Within PBEsol, Mg2In2I3BrCl2 (Fmmm) is found to have a polycrystalline shear wave velocity of 1.879 km s⁻¹ and an elastic Debye temperature θD of 199.1 K.

Mg6SSe2Te3 (Pm, no. 6) was studied in PBEsol, where its polycrystalline shear wave velocity equals 1.971 km s⁻¹ and its elastic Debye temperature θD equals 215.4 K.

the Co-Pt compound CoPt7 (I4/mmm, no. 139) was studied in PBEsol, where its polycrystalline shear wave velocity equals 2.140 km s⁻¹ and its elastic Debye temperature θD equals 293.3 K.

Within HISS, ordered FrCs0.5Rb0.5PtH2 (Amm2, no. 38) is found to have a polycrystalline shear wave velocity of 0.903 km s⁻¹ and an elastic Debye temperature θD of 101.0 K.

Within PET-OMat-S (machine-learned potential), the Mn-Fe-Al compound Mn5FeAl3 (Fmm2, no. 42) is found to have a polycrystalline shear wave velocity of 4.324 km s⁻¹ and an elastic Debye temperature θD of 631.5 K.

MgCu2SiS2Se2 (Fmm2, no. 42) was studied in HSE06, where its polycrystalline shear wave velocity equals 2.625 km s⁻¹ and its elastic Debye temperature θD equals 319.7 K.

Within HSE06+D3(BJ), ordered AuSI0.75Br0.25 (P1, no. 1) is found to have a polycrystalline shear wave velocity of 1.505 km s⁻¹ and an elastic Debye temperature θD of 168.1 K.

ZnInGaS3Te (P1) was studied in PBEsol, where its polycrystalline shear wave velocity equals 2.160 km s⁻¹ and its elastic Debye temperature θD equals 246.4 K.

Within PBEsol, Mg2Nb2O7 (C2/m) is found to have a polycrystalline shear wave velocity of 2.931 km s⁻¹ and an elastic Debye temperature θD of 413.3 K.

ordered Ge0.25Si0.75 (Fmm2, no. 42) was studied in r2SCAN, where its polycrystalline shear wave velocity equals 4.107 km s⁻¹ and its elastic Debye temperature θD equals 485.4 K.

Within PBEsol, ordered CdS0.5Se0.25Te0.25 (Cm, no. 8) is found to have a polycrystalline shear wave velocity of 1.676 km s⁻¹ and an elastic Debye temperature θD of 185.8 K.

the Ta-Zn-Al compound Ta2ZnAl (Amm2, no. 38) was studied in PBEsol, where its polycrystalline shear wave velocity equals 2.406 km s⁻¹ and its elastic Debye temperature θD equals 318.4 K.